Simulation summary

the reaction Rh(Cp)* → Rh(cyclo[CCHCHCHCH])* + H* on Al/Rh-terminated RhAl(110) precovered with 2.0 Al(CH3) per nm² (surface cell area 1.01 nm²) was studied in harmonic transition-state theory on optB88-vdW//rev-vdW-DF2 (remark: the same calculation in rev-vdW-DF2 missed its lab check on clean surfaces' barriers; an adsorbed state may be short-lived), where its log10 of the reverse reaction rate per site in s⁻¹ at unit coverages and 300 °C equals 7.9.
Within PBEsol ΔSCF on r²SCAN+rVV10 geometries, a surface Pt atom (bonded to 9 Pt, and to O of the adsorbate; 0.1 Å above the adsorbate-free surface's top heavy atom; one of 3 alike) beside the adsorbed product of the step OH* → O* + H* (earlier: OH is adsorbed alone) on bare (111)-oriented platinum surface (coverage = 0.94/nm2) (remark: the program warned about the relaxation's electronic state; the product may have lower forms) is found to have a Pt 4f7/2 core-level binding energy relative to E_F (calibrated against one experimental peak) of 71.20 eV and a Pt 4f7/2 BE shift from the substrate signal of 0.13 eV.
a single W adatom on Mo(110) with Mn in a quarter of its top layer was studied in transition-state theory on PBEsol (remark: not checked against measurements; the added element's arrangement is assumed; the prefactor is assumed, and may be tenfold off), where its exchange rate per path with a surface atom at 25 °C equals 2.5e-11 s⁻¹, its exchange rate per path with a surface atom at 100 °C equals 1e-06 s⁻¹, its exchange rate per path with a surface atom at 250 °C equals 0.18 s⁻¹ and its exchange rate per path with a surface atom at 400 °C equals 140 s⁻¹.
Within harmonic transition-state theory on optB88-vdW//rev-vdW-DF2, the reaction Zr(CH3)2Cp2* → Zr(cyclo[CCHCHCHCH])(CH3)2(Cp)* + H* on Al-terminated D023-ZrAl3(110) (remark: the same calculation in rev-vdW-DF2 missed its lab check on barriers) is found to have a 200 °C forward rate constant, log10(k/s⁻¹) of 5.7, a 300 °C forward rate constant, log10(k/s⁻¹) of 6.9, a 400 °C forward rate constant, log10(k/s⁻¹) of 7.7, a log10 of the reverse reaction rate per site in s⁻¹ at unit coverages and 300 °C of 1.5 and a common logarithm of the reaction probability per molecule striking the surface from the gas at 300 °C of -4.6.
Within RPBE, chlorine diffusing along a symmetric Σ3 (111)[1-10] tilt boundary in FCC copper (remark: the same calculation in r2SCAN missed its lab check) is found to have a solute segregation energy from the preferred site in bulk copper (negative for binding) of 0.01 eV.
Within r2SCAN, an O atom (bonded to 3 Ga; 3.42 Å from the defect) at an O vacancy holding one H (charge +1; as H on metal; the missing O was bonded to 3 Ga; nearest metals Ga at 2.0 Å, Ga at 2.0 Å, Ga at 2.2 Å, Ga at 3.1 Å and Ga at 3.3 Å) in a-Ga2O3 (remark: such values missed their lab check; a learned potential made the glass) is found to have a ¹⁷O quadrupolar coupling constant C_Q of 5.02 MHz and a quadrupolar asymmetry of 0.47.
amorphous In-Ga-Zn oxide (In:Ga:Zn = 1:1:4) (defect-free) was studied in r²SCAN with semicore states (remark: such values missed their lab check, which had only other elements; a learned potential made the glass), where its mean absolute ¹¹⁵In quadrupolar coupling constant C_Q averaged over 6 quenched samples equals 221 MHz, its ¹¹⁵In ⟨abs(C_Q)⟩ (min over 6 quenched cells) equals 188 MHz, its maximum over 6 quenched structures of the average absolute quadrupolar coupling C_Q for ¹¹⁵In equals 256 MHz and its 1σ scatter of the mean absolute C_Q = e²qQ/h of ¹¹⁵In over 6 quenched samples equals 23 MHz.
Zr_Hf–F_O in baddeleyite-type HfO2 (charge +1, on the O site with 3 Hf at 2.04 to 2.14 Å, atom: Hf with 6 O at 2.04 to 2.22 Å and 1 F at 2.18 Å, 2.2 Å from the defect) was studied in HSE06 ΔSCF on r²SCAN geometries (remark: such values missed their lab check, which had only other elements; the frozen core may make Hf's shifts 10 to 20% too large), where its Hf 4f binding energy shift with respect to the pristine bulk equals 0.56 eV.
Within PBEsol ΔSCF on r²SCAN+rVV10 geometries, an F atom (bonded to Si of the surface) of reacted F2 (split into CH3F (with CH3 from the slab, with no bond to the surface) and F (on Si)) on Si(111) surface with each topmost Si atom capped by one CH3 (coverage = 0.87/nm2) (remark: other products may be lower) is found to have a BE(F 1s) relative to E_vac of the surface prior to adsorption (single-line experimental calibration) of 689.40 eV.
initially clean GaAs(110) after adsorption of 22.2 F atoms per nm² (1.35 nm² surface cell) was studied in r²SCAN+rVV10 (remark: a rebuilt layer, which a real surface needn't reach; from a provisional projection), where its bond-averaged F-Ga ICOHP for added F atoms with Ga coordination number 2 equals -4.41 eV and its average F–Ga ICOBI of added F atoms coordinated to 2 Ga equals 0.39.
The reaction Ge-O + NH3 → Ge-NH2 + H-O of one molecule with one Ge-O bond in amorphous GeO2 (at one 1.76 Å bond picked as typical, with the attacked Ge bonded to O at 1.74, O at 1.75, O at 1.76 and O at 1.77 Å, and the leaving O to 2 Ge at an angle of 126° to the bond) was studied in rev-vdW-DF2 on r²SCAN+rVV10 geometries (remark: not checked against measurements; a learned potential made the glass; other bonds change too), where its E(pre-reaction complex) − E(empty glass) − E(free molecule) equals -0.94 eV.
Within r2SCAN, substitutional Ru on the Al site at the Σ5(210)[001] symmetric tilt grain boundary of CsCl-type NiAl (with 2.73 solute atoms per square nanometre) is found to have a minimum Ru–Ni separation of 2.58 Å, a minimum Ru–Al separation of 2.60 Å, a Bader charge on the ruthenium solute of -1.57 e and a Δδ_n (normal expansion, relative to clean GB) of -0.05 Å.
Within PBEsol, the perovskite phase of KTaO3 ((110) film at +2% biaxial strain, space group Cmm2, pseudocubic axes a ≤ b) (remark: not checked against measurements; the cell is polar, so this may be a frozen ferroelectric's response; the soft mode is very sensitive to the pseudopotentials) is found to have an ionic contribution to the polarization based on formal charges of 15.1 μC/cm2.
Within PBEsol ΔSCF on r²SCAN geometries, Ga_Si–Cl_C in 4H-SiC (4H polytype, charge 0, on the Si site with 4 C at 1.89 to 1.90 Å and the C site with 4 Si at 1.88 to 1.90 Å, atom: Ga with 3 C at 1.93 to 1.94 Å and 1 Cl at 2.35 Å, part of the defect) (remark: such values missed their lab check, which had only other elements) is found to have a Ga 2p XPS chemical shift vs. Ga on the Si site (q = -1) of 1.31 eV.
cubic Al3Sc (space group Pm-3m) (L12 phase, uniaxially compressed along [110] with the remaining stresses relaxed to zero) was studied in RPBE, where its true stress in compression at 12% strain equals 34.4 GPa, its true stress in compression at 14% strain equals 44.1 GPa and its true stress in compression at 16% strain equals 55.8 GPa.
Within r²SCAN ΔSCF, an In atom (with a share of the trapped electrons; neighbours O at 2.23, 2.29, 2.30 and 2.39 Å; nearest metal In at 3.07 Å; 1.78 Å from the defect) at an O vacancy with one H 2.2 Å away (charge -1; as H on metal; the missing O was bonded to 4 In; the metals nearest to the vacant site are In at 1.8 Å, In at 2.0 Å, In at 2.4 Å, In at 2.6 Å and In at 3.7 Å) in amorphous mixed oxide of indium, gallium and zinc in the atomic proportions 3:1:1 (remark: not checked against measurements; a learned potential made the glass; it may ionize in a larger cell; metals trap two of the electrons, and in HSE06 such forms are almost never as stable as charge +1; without the cell's charged background, about 0.2 eV higher per unit of positive charge) is found to have an In 3d BE shift vs. mean In BE of the defect-free film of -0.21 eV.
Within LAK on r²SCAN geometries, an O atom (bonded to 4 In at 2.13 to 2.26 Å) in In-Ga-O in the amorphous phase (In:Ga at. ratio 2:1) (sample 5, generated by quenching, no defect introduced) (remark: such values missed their lab check; a learned potential made the glass) is found to have a ¹⁷O quadrupolar coupling constant C_Q of 1.95 MHz.
Within r2SCAN, an O atom (bonded to 3 In and 1 Zn; 2.92 Å from the defect) at interstitial H (charge +1; as a hydroxyl; nearest metals In at 2.4 Å, In at 2.6 Å, Ga at 3.0 Å, In at 3.1 Å and In at 3.3 Å) in amorphous mixed oxide of indium, gallium and zinc in the atomic proportions 3:2:1 (remark: not checked against measurements; a learned potential made the glass; without the cell's charged background, about 0.2 eV higher per unit of positive charge; with the core hole its sign may differ) is found to have an initial-state ΔBE(O 1s) vs. the O mean in the defect-free film of 0.29 eV and an initial-state O 1s core-level binding energy shift relative to the same atom in the defect-free structure of 0.04 eV.
Within BEEF-vdW on rescaled rev-vdW-DF2 geometries, the Ta_Co defect 1.9 Å beneath the Co/Si-terminated (110) surface of CoSi2 (Ta displaced from the lattice site after relaxation) (remark: the same calculation in rev-vdW-DF2 missed its lab check on pure metals; metastable, as the impurity lies lower away from the site; reference state: metastable, as the impurity lies lower away from the site) is found to have a ΔE_seg (this site minus the equivalent site at 3.8 Å depth) of -0.48 eV.
the dissociation of adsorbed CH2CH into adsorbed C2H2 and H on Rh(100) was studied in harmonic transition-state theory on rev-vdW-DF2 (remark: this method missed its lab check on barriers), where its 200 °C forward rate constant, log10(k/s⁻¹) equals 12.7, its 300 °C forward rate constant, log10(k/s⁻¹) equals 12.8, its 400 °C forward rate constant, log10(k/s⁻¹) equals 12.9 and its log10 of the reverse reaction rate per site in s⁻¹ at unit coverages and 300 °C equals 6.6.
a single Bi adatom on bare InP(110) (unreacted with the surface) was studied in r²SCAN+rVV10 (remark: this method missed its lab check), where its adatom binding energy E_b, free-atom reference (positive = bound) equals 1.86 eV.
an intermediate of the gas-phase ligand exchange Ni(CH2CHCH2)Cp + Ga(CH3)3 → Ni(CH3)Cp + Ga(CH2CHCH2)(CH3)2 (singlet, with both the old and the new bonds) was studied in ωB97X-D3(BJ), where its d(Ni–C) for the bond broken by the reaction equals 1.99 Å, its Mayer bond order of the Ni–C bond broken in the reaction equals 0.83, its d(Ga–C) for the bond broken by the reaction equals 2.30 Å, its Mayer bond order of the Ga–C bond broken in the reaction equals 0.37, its d(Ni–C) for the bond formed by the reaction equals 2.00 Å and its Ni-C MBO (bond formed on reaction) equals 0.79.
Within r2SCAN, interstitially incorporated Ti in amorphous Ga2O3 (charge state +4, ground-state site in each structural model, averaged over models) (remark: this method missed its lab check; a learned potential made the glass) is found to have a distance from Ti to its nearest neighbor of 1.81 Å.
Within r2SCAN, an O vacancy with added 2 H near the interface of SiO2 on Si(001) (model 3) (z = 5.6 Å into amorphous SiO2, with z = 0 at interface 1) (remark: one site in one model; shallow levels aren't counted; includes a wider rearrangement of the stack) is found to have a thermodynamically stable charge state across the entire band gap of Si of 0.00 e.
In-doped layered hexagonal ZnO with charge-compensating cation vacancies (In on 12.5%, vacancies on 6.25% of cation sites), layers held flat (fully relaxed, single Zn39In6O48 SQS) was studied in r2SCAN (remark: not checked against measurements), where its lattice parameter a equals 3.449 Å and its unit-cell parameter c equals 4.541 Å.
H_i–Li_Ga in α-GaN (charge 0, spin 1/2, about Cs symmetry, nucleus: Ga with 4 N at 1.94 to 1.95 Å, 4.76 Å from the atom with the most spin, mean of 2 alike) was studied in PBEsol on HSE06 geometries (remark: the isotropic part lacks core polarization), where its ⁶⁹Ga isotropic hyperfine coupling equals -7.90 MHz and its axial hyperfine coupling constant b of ⁶⁹Ga (with A∥ = a + 2b) equals 1.89 MHz.
Within r²SCAN+rVV10, a single Cr atom adsorbed at an A-type, square-microfaceted step of Ir(111) is found to have a closest Ir contact distance at the base of the step of 2.53 Å, an atoms-in-molecules (Bader) charge at the step foot of 0.95 e and an absolute Hirshfeld spin magnetic moment at the base of the step of 3.50 μB.
The band of the umbrella of CH3 bonded to O (one mode per cell) at the reacting site before the step OMe* → O* + CH3* (earlier: OMe is adsorbed alone) on bare Ru(0001) (1.0 nm² cell) was studied in PBEsol (remark: not checked against measurements), where its infrared intensity I_⊥ (per cell, field perpendicular to the surface plane) equals 1.8 km/mol.
Within r²SCAN with HSE06 band edges, Ba_Zr in ordered Hf0.5Zr0.5O2 (space group P-1) (chemically ordered alloy, growth conditions giving the lowest formation energy, Δμ(Ba) = -5.74 eV, Δμ(Zr) = -9.04 eV with respect to elemental Ba and Zr) (remark: not converged with the cell's size; not checked against measurements) is found to have a formation energy (charge +4, Fermi level at VBM) of 2.68 eV, a formation energy (charge +3, Fermi level at VBM) of 3.54 eV, a formation energy (charge +1, Fermi level at VBM) of 5.07 eV, a formation energy (charge 0, Fermi level at VBM) of 5.70 eV, a formation energy (charge -2, Fermi level at VBM) of 8.73 eV and a defect formation energy with E_F halfway between the VBM and CBM of 3.35 eV.
Within DD-r²SCAN, N_O in hexagonal La2O3 (space group P-3m1) (μ_tot(q = +3) = 2 μB, μ_tot(q = +2) = 1 μB) (remark: one charge is never the lowest (negative U); the host also self-traps holes; such values missed their lab check) is found to have an E_em for hole capture at q = +2 (vertical, if radiative) of 0.66 eV and an E_abs for hole photoemission to the valence band from q = +3 (vertical) of 3.38 eV.
Within RPBE-D3(0) on r²SCAN+rVV10 geometries, one O atom on free-standing monolayer h-BN with a vacancy cluster of one N and its three nearest neighbours (remark: barely checked against measurements) is found to have an E(host) + E(free atom) − E(host + atom) at the lowest-energy site of 4.55 eV.
A Ga atom (bonded to 5 O at 1.91 to 2.03 Å) in In-Ga-O in the amorphous phase (In:Ga at. ratio 1:1) (sample 8, generated by quenching, no defect introduced) was studied in LAK on r²SCAN geometries (remark: such values missed their lab check; a learned potential made the glass), where its nuclear quadrupole coupling constant C_Q of ⁷¹Ga equals 24.0 MHz.